crystal, symmetry, case, method, atomic volume [A^3/atom]
ZnIn2S2Se2, C2, -, r²SCAN, 26
GeSi2Sn2, R-3m, -, MS2, 26
CrRuTaV, P4mm, -, MACE-MPA-0 (machine-learned potential), 14
At2Cl2Cs2Pb, I4/mmm, -1% uniaxial deformation along [110], GGA-PBEsol, 44